Simulation summary

[r2SCAN] cubic Ag1 In1 Sn1 (F-43m): density = 7.67 g/cm³, cohesive energy = 2.83 eV/atom, states at Fermi level = 0.384 per eV per atom